| crystal | theory | valence band offset Ev(GaSe) − Ev(Cs2TeBr6) [eV] | conduction band offset Ec(GaSe) − Ec(Cs2TeBr6) [eV] |
|---|---|---|---|
| GaSe(0001) [P63/mmc] grown on Cs2TeBr6(111) [Fm-3m] | r²SCAN+rVV10 with HSE06 band edges | 0.873 | 0.230 |